Computed values

[M05-2X] GeSi (P3m1, No. 156), +4.5% biaxial strain in the (0001) plane: calculated band gap = 1.94 eV [experimental value: Si0.5Ge0.5 (alloy, amorphous): optical gap = 1.45 eV (film, hydrogenated a-Si,Ge:H, about 50 at.% Ge, glow discharge, Tauc plot)]
[SOGGA11] Hg2SeTe2Zn (Imm2, No. 44), -1.2% uniaxial strain along [100]: energy relative to the unstrained cell = 0.788 meV/atom, uniaxial stress, positive in tension = -0.549 GPa
[DFT (PBEsol)] Hg2La3 (I4/mmm, No. 139) (remark: without LO-TO splitting): highest zone-center phonon frequency = 95 cm⁻¹
[TM] Ca3O6Se (R-3, No. 148): calculated band gap = 3.23 eV
[PET-OMat-S (machine-learned potential)] In4GaAs3Sb2 (R3m), at 3 GPa: lowest optical phonon at the zone centre (negative if imaginary) = 23.98 cm⁻¹
[PET-OMat-S (machine-learned potential)] CuNi3PdSc (R3m, No. 160): formation energy = -0.37 eV per atom
[HSE06 hybrid DFT] AgTi3 (P4/mmm, No. 123) (remark: without LO-TO splitting): highest zone-center phonon frequency = 273 cm⁻¹
[optB86b-vdW] FrLuS2 (P6_3/mmc, No. 194), on the lattice of FrLuSe2: calculated band gap = 1.88 eV
[r2SCAN meta-GGA] Ca2Nb2O7 (C2/m, No. 12): bulk modulus = 93 GPa
[vdW-DF-C09] layered LiO2Rh: volume = 9.4 Å³ per atom
[MS1] InMn (P6/mmm, No. 191), +2% uniaxial strain along [11-20]: net magnetic moment = 1.84 μB per atom
[PET-OMat-S (machine-learned potential)] Nb3P4V (P3m1, No. 156), on the lattice of Hf3VP4 (remark: without LO-TO splitting): highest zone-center phonon frequency = 335 cm⁻¹
[DFT-LDA] Zr2S3Te (P3m1): lowest optical phonon at the zone centre (negative if imaginary) = 21.63 cm⁻¹
[vdW-DF3-opt2] Al2BaGaSi (I4mm, No. 107): formation energy = -0.36 eV per atom
[Stillinger-Weber (force field)] zinc-blende CdTe (F-43m), +1% uniaxial strain along [111]: energy relative to the unstrained cell = 0.629 meV/atom, uniaxial stress, positive in tension = 0.596 GPa
[r2SCAN meta-GGA] CdZn2S3 (Cc), at 2 GPa: lowest optical phonon at the zone centre (negative if imaginary) = 52.50 cm⁻¹, mean electronic relative permittivity = 5.482, long-wavelength refractive index (mean over directions) = 2.341
[MACE-MPA-0 (machine-learned potential)] Zr3CuAu2Ga3Sn3 (P-1): bulk modulus = 102 GPa
[DFT (PBEsol)] MgPZr3 (Pm-3m, No. 221): bulk modulus = 100 GPa
[HSE12+SOC] AlC2GaY6 (Fm-3m, No. 225): bulk modulus = 86 GPa
[DD-r2SCANH] Cs2HgSe4Si (I-4, No. 82): calculated band gap = 2.91 eV
[r2SCAN+D4] AsBa2Br2SbSr2 (P2/m, No. 10) (remark: doubtful: it includes the strain energy of another functional's geometry): formation energy = -1.85 eV per atom
[HSE06 hybrid DFT] Br5ClCsIn2Y (P1, No. 1): hole mass (harmonic mean over directions) = 1.109 m_e, shear modulus (Hill average) = 1.66 GPa, Young's modulus (Hill average) = 4.74 GPa, highest zone-centre vibration of the computed cell = 228.9 cm⁻¹, energy of mixing from CsYIn2Cl6 and CsYIn2Br6 in the R3 structure = -1.181 meV/atom, Poisson's ratio (Hill average) = 0.428
[SevenNet-0 (machine-learned potential)] Cu2InSScSe3 (P1, No. 1): shear modulus (Hill average) = 13.88 GPa, Young's modulus (Hill average) = 38.24 GPa, Poisson's ratio (Hill average) = 0.378, longitudinal speed of sound in a polycrystal = 3.859 km/s, transverse speed of sound in a polycrystal = 1.711 km/s, elastic Debye temperature = 198.4 K
[HSE06 hybrid DFT] Ba2Bi2OSr2 (I4/mmm, No. 139): volume = 35.0 Å³ per atom
[HISS] FrNa2O4Ta (I-42m, No. 121): elastic constant C33 = 54.52 GPa, elastic constant C44 = 15.02 GPa, Poisson's ratio (Hill average) = 0.302, longitudinal speed of sound in a polycrystal = 3.390 km/s, transverse speed of sound in a polycrystal = 1.806 km/s, elastic Debye temperature = 227.1 K
[evGW0@r2SCAN] CdMg2O4Zn (P-4m2, No. 115), at 2 GPa: calculated band gap = 3.49 eV
[PET-MAD-S 1.6 (machine-learned potential)] HfRuTiZn (I4/mmm, No. 139): bulk modulus = 138 GPa
[PET-OMAD-S (machine-learned potential)] MgNZr3 (Pmmm, No. 47), -3.6% uniaxial strain along [100], other dimensions held: energy relative to the unstrained cell = 14.59 meV/atom, uniaxial stress, positive in tension = -7.159 GPa
[PET-OMAD-S (machine-learned potential)] Au2CuSn (R3m, No. 160): elastic constant C44 = 8.79 GPa, Poisson's ratio (Hill average) = 0.451, longitudinal speed of sound in a polycrystal = 2.958 km/s, transverse speed of sound in a polycrystal = 0.885 km/s, elastic Debye temperature = 113.7 K
[HSE06+D3(BJ)] P2Se (P2_1/m, No. 11), +0.75% biaxial strain in the (001) plane: calculated band gap = 0.51 eV
[rVV10] GeSeTe (P21/m): calculated band gap = 0.00 eV
[revTPSS] HfAs2 (P4/nmm) (remark: doubtful: it includes the strain energy of another functional's geometry): formation energy = -0.83 eV per atom